Simulation summary

- 1T-TiTe2, Co-on-Ti substitution, 1 in 9: r²SCAN (remark: doubtful: it includes the strain energy of another functional's geometry) substitution energy 2.58 eV
- Ta4Mo [R-3m], (10-11) surface, 11.5 Å film: GGA-PBEsol density of states within about 0.2 eV of the Fermi energy 1.019 states/eV per atom
- La2YSb2 [P4/mbm]: GGA-PBEsol density of states within about 0.2 eV of the Fermi energy 1.107 states/eV per atom, G_VRH 35.21 GPa, VRH Young's modulus 88.92 GPa, c11 98.82 GPa, c12 38.90 GPa, c13 46.56 GPa
- RuBiO4 [P21/c], (001) surface, 7.3 Å film: PBEsol+DMFT largest long-lived d-shell local moment in the paramagnetic state 0.645 Bohr magnetons, largest instantaneous d-shell magnetic moment 1.803 Bohr magnetons
- SiGe5C4 [Cm]: LDA ΔH_f 0.42 eV atom⁻¹
- HT-TiPtGe [Pnma], (001) surface, 3.7 Å film: r²SCAN WF 4.01 eV
- WSTe (0 0 1) surface [F-43m], 15.2 Å film: LDA (remark: doubtful: it includes the strain energy of another functional's geometry) surface formation energy 0.69 J/m^2
- Sc4PdCu2Ga (10-10) surface [R-3m], 4.0 Å film: GGA-PBEsol surface formation energy 1.57 J/m^2
- Mo4C3 (11-20) surface [R3m], 6.0 Å film: LDA WF 4.70 eV
- FeNi2B2 [C2/m]: MS0 density of states within about 0.4 eV of the Fermi energy 0.424 states/eV per atom, spin polarisation of the electronic states near the Fermi level -19.73 %, maximum local spin moment 1.969 Bohr magnetons
- antiperovskite MgCo3C [Pm-3m], Cu-on-Mg substitution, 7.14% Cu: GGA-PBEsol lattice constant a 3.724 Å, average nearest-neighbor distance at the 12-coordinate dopant site 2.589 Å, relative change in volume per atom -0.299 %
- Ru2Co (0001) surface [P-3m1], 18.9 Å film: PBEsol+SOC WF 5.33 eV
- NaNiO6I (11-20) surface [P312], 7.4 Å film: HISS electron affinity (EA) 6.04 eV
- GaAlN2 [P4/nmm]: r²SCAN lattice constant a 2.919 Å, lattice parameter c 8.284 Å
- Sr3TaN3 [Cmcm]: SG4 CBM effective mass 0.74 mₑ
- Sr2AgGe2 [C2/m]: GGA-PBEsol density of states within about 0.4 eV of the Fermi energy 0.400 states/eV per atom
- Ta5W6Mo (0 0 1) surface [Immm], 6.8 Å film: GGA-PBEsol computed bandgap energy 0.00 eV
- Hf2B3 (1 0 0) surface [Cmcm], 3.4 Å film: HSEsol (remark: doubtful: it includes the strain energy of another functional's geometry) surface formation energy 3.57 J/m^2
- In7GaAsSb7 [Cm], neutral antisite As on the In sublattice (site 7 of 7), 48-atom cell: HSE computed energy of the lowest unoccupied state relative to the highest occupied state 0.000 eV
- SrCa2Au3 (1 0 1) surface [P4/mmm], 3.4 Å film: GGA-PBEsol WF 3.05 eV
- TaW4Mo [P-3m1], (11-20) surface, 11.2 Å film: HSE (remark: doubtful: it includes the strain energy of another functional's geometry) surface formation energy 3.58 J/m^2
- TaSn2S3Se3 [P3m1], neutral antisite S on the Se sublattice (site 1 of 3), 36-atom cell: rMS-RPBEl density of states within about 0.4 eV of the Fermi energy 0.226 states/eV per atom
- HfMnIrRh [F-43m], (110) surface, 8.9 Å film: r²SCAN WF 4.41 eV
- Ti2Ta2Zn (1 0 0) surface [Fmmm], 5.2 Å film: HSE computed bandgap energy 0.00 eV